Computed values

formula & system & method & remark & result \\
\hline
+2 charge state of a peroxide created by self-trapping of holes in a-Ga-Zn-O (Ga-to-Zn ratio of 5 to 1) & located within a few Å of an O atom contributing to the VBM, whose bonds were originally 1.83 and 1.84 Å to Ga and 2.01 Å to Zn, ε$_F$ at the CBM, relative to the defect-free host & HISS & a learned potential made the glass; not checked against measurements, and a related check on crystals missed; one site in one model & formation energy (charge +2) 6.30 eV \\
the aqueous cleavage of the Si-O bond of Si(OSiH3)2(CH3)-OSiH3 (a cluster model of a low-k organosilicate) by acetic acid & 3 further explicit waters, etchant at 1 mol/L, direct path with no adduct & PBE0-D3(BJ)/SMD//B3LYP-D4 & this method missed its lab check & Gibbs energy of the reactant complex relative to the separated reactants (25 °C) 30.3 kJ/mol; Gibbs energy of the transition state relative to the separated reactants (Si-O forms, Si-O breaks and 4 H transfers, 25 °C) 94.6 kJ/mol; Gibbs energy of the product complex relative to the separated reactants (25 °C) 56.4 kJ/mol \\
θ-alumina & Al vacancy, charge -1, spin 1, on the Al site with 4 O at a mean 1.77 Å, about C2h symmetry, nucleus: O with 2 Al at 1.89 Å, with the most spin, mean of 2 alike & HSE06 hybrid DFT & - & isotropic ¹⁷O hyperfine coupling a -24.7 MHz; axial ¹⁷O hyperfine coupling b (A∥ = a + 2b) -66.5 MHz; quadrupole coupling eQVzz/h of ¹⁷O -15.4 MHz; field-gradient asymmetry η 0.24; net spin on the atom (in its Voronoi cell) 0.898 electrons; net s spin on the atom (in its PAW sphere) 0.013 electrons \\
α-cristobalite SiO$_2$(101) with 4.9 Q³ silanols/nm² & adsorbed product of the step O-MoCl4* + H2S → O-MoCl3(SH)* + HCl (earlier: MoCl5 binds at O-H and loses Cl as HCl), surface concentration Γ = 0.61 nm⁻² & r2SCAN on r2SCAN+rVV10 geometries & the product may have lower forms & shift of the vacuum level by the adsorbate (relative to the adsorbate-free surface) -0.02 eV \\
amorphous Ta$_2$O$_5$ with 4.7 OH/nm² & reaction O-H* + HfCl4 → O-HfCl3* + HCl at a full inhibitor layer of trimethoxy(propyl)silane (bound by Si(nPr)(OMe)3 + H* → SiC5H13O2* + CH4O; 1.6 per nm²), 1.27 nm² supercell & optB88-vdW//r2SCAN+rVV10 & not checked against measurements; one patch of a glass that a learned potential made; the slab has a lower form & transition-state energy (relative to the separated reactants) -0.79 eV; activation barrier (from the adsorbed state) 0.70 eV; shift of the transition-state energy by the inhibitor (inhibited less uninhibited surface, each at its best site) 0.54 eV; reaction energy (from the separated reactants to the adsorbed products) -1.20 eV; reaction energy (from the separated reactants to the separated products) -0.82 eV \\
the product complex of the gas-phase abstraction WCl6 + CH3 → WCl5 + CH3Cl & doublet & PBE0-D3(BJ)//ωB97X-D3(BJ) & not checked against measurements; strong spin-orbit coupling is left out & enthalpy at 298 K relative to the separated reactants -159.5 kJ/mol \\
fully OH-functionalized Si(111), one OH per top-layer atom & surface O atom (bonded to H and Si, and to Hf of the adsorbate; 0.1 Å below the adsorbate-free surface's top heavy atom; one of 2 alike) beside the adsorbed product of the step O-H* + HfCl4 → O-HfCl3* + HCl, surface concentration Γ = 0.87 nm⁻² & PBEsol ΔSCF on r2SCAN+rVV10 geometries & its lab check passed, but had no case like this; an idealized termination; the product may have lower forms & core-level O 1s binding energy (from the vacuum level of the adsorbate-free surface, calibrated to one measured line) 537.10 eV \\
the gas-phase dissociative ionization e⁻ + RuS → Ru⁺ + S + 2 e⁻ & - & PBE0-D3(BJ)//ωB97X-D3(BJ) & not checked against measurements; includes a large, rough spin-orbit shift; an atom's spin-orbit lowering may be too small & thermochemical threshold energy at 0 K 11.32 eV \\
a-InGaZnO (In:Ga:Zn = 2:3:1) with one O atom replaced by F & O site originally coordinated by two Ga (1.88, 2.02 Å), one Zn (2.12 Å) and one In (2.22 Å) & r2SCAN meta-GGA & a learned potential made the glass; not checked against measurements; one site in one model & reaction energy of filling the O vacancy (negative if favourable) (from ½F2, charge 0 when empty and +1 when filled, Fermi level at the conduction band minimum) -5.10 eV; reaction energy of filling the O vacancy (negative if favourable) (from ½F2, charge +2 when empty and +1 when filled, Fermi level at the conduction band minimum) -4.26 eV \\
gas-phase reaction AlH2Me → AlH + CH4 & - & transition-state theory on ωB97M-V//PBE0-D3(BJ) & not checked against measurements & log10 of the high-pressure rate constant in s⁻¹ (200 °C) -20.9; log10 of the high-pressure rate constant in s⁻¹ (300 °C) -14.7; log10 of the high-pressure rate constant in s⁻¹ (400 °C) -10.4 \\
the gas-phase reaction Ti(C5Me5)(NEtMe)3 → Ti(C5Me5)(NEtMe)2 + NEtMe & - & ωB97M-V//PBE0-D3(BJ) & not checked against measurements & bond dissociation enthalpy at 298 K 251.5 kJ/mol; Gibbs energy of reaction at 298 K and 1 bar 180 kJ/mol; Gibbs energy of reaction at 500 K and 1 bar 133 kJ/mol; Gibbs energy of reaction at 700 K and 1 bar 88 kJ/mol \\
one Fe atom on free-standing graphene with a divacancy whose 4 rim atoms are replaced by O & - & rev-vdW-DF2 on r2SCAN+rVV10 geometries & not checked against measurements; a lower path may be missing; a trap on the path costs more to leave; assumes that the spin changes freely & barrier to pass through the sheet from where it lands 0.73 eV \\
Al(CH$_3$)Cl(ads) → Al(CH$_3$)(ads) + Cl(ads) on Al-terminated RuAl(100) & - & RPBE//rev-vdW-DF2 & this method puts whole depositions too far uphill & reaction energy (each species adsorbed separately) 0.42 eV \\
[CrO(O$_2$)$_2$(H$_2$O)] in water & roughly pentagonal pyramidal, singlet, ligand bound by 4 O; ligand, in any protonation state: peroxide & ωB97M-V/SMD//B3LYP-D4 with 12 explicit outer waters & - & total intrinsic atomic orbital charge on the outer waters 0.21 e \\
GaN (gallium nitride) & Ge at the N position, defect charge 0, electron spin 1/2, point symmetry ~C1 & DD-PBE0 on HSE06 geometries & - & net spin on all the Ga atoms 0.25 electrons; net spin on all the Ge atoms 0.39 electrons; net spin on all the N atoms 0.36 electrons \\
first intermediate in the aqueous cleavage of the Si-N bond of Si(NH2)2(OH)-NHSiH3 (a cluster model of silicon nitride) by acetic acid & 3 further explicit waters, etchant at 1 mol/L, associative path; at this point: adduct & B3LYP-D4/C-PCM & - & Si-N distance (bond to the leaving group) 1.730 Å \\
the gas-phase reaction SiCl3OCH(CH2N(CH3)2)(CH3) → CH3N(CH2)CH3 + SiCl3OCHCH3 & - & rev-vdW-DF2//PBE0-D3(BJ) & not checked against measurements & reaction enthalpy at 298 K 315.5 kJ/mol \\
a-InGaZnO (In:Ga:Zn = 1:2:1) & Ga atom (bonded to 4 O; 3.54 Å from the defect) at an O vacancy (charge 0; the missing O was bonded to 1 In and 2 Ga; nearest metals In at 1.6 Å, Ga at 1.7 Å, Ga at 2.1 Å, Ga at 3.5 Å and Ga at 3.7 Å) & r2SCAN meta-GGA & not checked against measurements; a learned potential made the glass; with the core hole its sign may differ & initial-state Ga 1s binding-energy shift (relative to its element's mean in the defect-free film) -0.38 eV; initial-state Ga 1s binding-energy shift (relative to the same atom without the defect) -0.25 eV \\
the reaction Ta(CH3)3Cl* → Ta(CH3)3* + Cl* on N-terminated ε-TaN(10-11) & - & RPBE//rev-vdW-DF2 & this method puts whole depositions too far uphill & reaction energy (each species adsorbed separately) -0.42 eV \\
amorphous hydrogenated silicon carbonitride (a-SiCN:H) containing 21 at.% hydrogen (Si$_{46}$N$_{32}$C$_{26}$H$_{28}$ model) & one NO molecule, bottleneck in one amorphous cell, ringed by 9 Si, 4 C and 5 N atoms, centred 1.43 Å from the closest atom of the unperturbed matrix, shortest contact d(N–H) = 1.84 Å & r2SCAN+rVV10 & the glass is a bond-switching model; the search can miss sites where the gas takes an electron or reacts; for the intact gas, which may also react with the glass & length of the hop over the barrier 5.4 Å; largest net move of an atom of the glass in the hop over the barrier 0.2 Å; barrier of that single hop from its shallower side (at coarser settings) 1.53 eV; barrier of that single hop from its deeper side (at coarser settings) 1.88 eV \\
SiCl$_4$ adsorbed on hydroxylated m-ZrO$_2$($\bar{1}$11), 4.5 bridging OH nm⁻² & adsorbed as the whole molecule, 0.75 per square nanometre & r2SCAN+rVV10 & partly dissociated, with a bond stretched by over 18%; a bond of the surface opens & deformation energy of the surface 2.48 eV; deformation energy of the adsorbate 4.28 eV; interaction energy of the deformed adsorbate and surface -9.03 eV; nonlocal dispersion term of the adsorption energy -0.56 eV; zero-point energy change on adsorption 0.03 eV; highest harmonic wavenumber of the adsorbate 704 cm-1 \\
polar orthorhombic (Pca21) Hf0.5Zr0.5O2 with Gd on 12.5% of the cation sites and compensating vacancies on 3.12% of the O sites & stress-free, one quasi-random Hf14Zr14Gd4O62 cell, single domain, axis 1 the long one and 3 along the polarization as counted from fluorite & HSE06 hybrid DFT & not checked against measurements & elastic constant C11 307 GPa; elastic constant C22 379 GPa; elastic constant C33 382 GPa; elastic constant C23 130 GPa; elastic constant C13 100 GPa; elastic constant C12 131 GPa \\
O$_2$ as a molecular interstitial in an amorphous oxide with cation composition Ga:Zn = 1:1 & void-adjacent site where it sits as triplet O$_2$ in charge state 0, neither O bonded to a metal & HISS & a learned potential made the glass; not checked against measurements, and a related check on crystals missed; one site in one model; includes a lasting rearrangement of the glass & effective correlation energy U -0.90 eV \\
gas-phase dissociation InMe3(SMe2)⁺ → InMe2(SMe2)⁺ + CH3 & - & ωB97M-V//ωB97X-D3(BJ) & not checked against measurements & dissociation energy at 0 K 0.42 eV \\
H-terminated Si$_{0.5}$Ge$_{0.5}$(100)-(2×1) (one H per dimer atom) after addition of 1.6 HCl per nm² & recoil ejection of SiH2 from the surface, kick along the outward normal to the group SiH2 as a whole, which has 1 Si-Si and 1 Si-Ge bonds to the surface and whose Si lies 1.87 Å below the highest atom, 1.22 nm² cell at 0 K, one trajectory after a recoil of 5.673 eV & r2SCAN molecular dynamics & - & rise of the SiH2 (at 182.15 fs) 3.51 Å \\
the aqueous cleavage of the Ge-Si bond of GeH(SiH3)(OH)-SiH3 (a cluster model of SiGe) by HF2⁻ & 3 further explicit waters, etchant at 1 mol/L, direct path with no adduct & PBE0-D3(BJ)/SMD//B3LYP-D4 & this method missed its lab check & Gibbs energy of the reactant complex relative to the separated reactants (25 °C) 19.1 kJ/mol; Gibbs energy of the transition state relative to the separated reactants (Ge-F forms, Ge-Si breaks and H transfer, 25 °C) 144.2 kJ/mol; Gibbs energy of the product complex relative to the separated reactants (25 °C) 14.4 kJ/mol \\
M-phase (P21/c) HfO$_2$ (111) film with 3 layers of metal ions and vacuum on both sides & adsorbate density 4 H$_2$O/49 Å² on each face & HSE06 on r2SCAN+rVV10 geometries & not checked against measurements; sensitive to the arrangement of H & magnitude of the difference between its faces' vacuum levels 0.00 eV; change in ionisation energy from the bare film (from the bulk band edge, mean of both faces) -1.07 eV \\
(0001) surface of β-Si$_3$N$_4$ covered by 6.0 NH$_2$ and 6.0 NH per nm² & reaction N-H* + AlCl3 → N-AlCl2* + HCl (first ligand exchange), 1.50 nm² surface cell & transition-state theory on HSE06-D3(BJ)//r2SCAN+rVV10 & r2SCAN+rVV10 missed its lab check on barriers; the products lie above the transition state; the saddle may be that of another motion & log10 of the rate constant of crossing the barrier in s⁻¹ (from the adsorbed state, 100 °C) -4.2; log10 of the rate constant of crossing the barrier in s⁻¹ (from the adsorbed state, 200 °C) -0.6; log10 of the rate constant of crossing the barrier in s⁻¹ (from the adsorbed state, 300 °C) 1.8; log10 of the rate constant of crossing the barrier in s⁻¹ (from the adsorbed state, 400 °C) 3.5 \\
polar orthorhombic HfO$_2$ containing Zr on 50% of the cation sites in a planar arrangement, adjacent cation planes normal to the a axis being filled in turn & no applied stress or strain, modeled with a Hf$_{16}$Zr$_{16}$O$_{64}$ cell & r2SCAN meta-GGA & not checked against measurements & Hill bulk modulus 214 GPa; Hill shear modulus 113 GPa \\
Mo(110) with a top layer of composition Mo0.75In0.25 & - & DFT (PBEsol) & the added element's arrangement is assumed & work function 4.61 eV \\
RuCpEt(CO)2 adsorbed on bare Cu2O(111) & coverage 0.81 per nm², intact & r2SCAN+rVV10 & the surface is metastable, as it has a lower form & net Bader charge on the adsorbate 0.04 e; vacuum level shift on adsorption -1.35 eV \\
Ge (germanium) & substitutional O dopant, net spin moment: 0 μB for charge 0, 1 μB for charge -1 & r2SCAN meta-GGA & it has rearranged away from the named sites; depends on the cell's size; such energies were too low in their lab check & vertical emission energy if radiative (electron capture at charge 0) 0.22 eV; vertical photoionization energy (electron release from charge -1) 0.36 eV; vertical emission energy if radiative (hole capture at charge -1) 0.09 eV; vertical photoionization energy (hole release from charge 0) 0.22 eV \\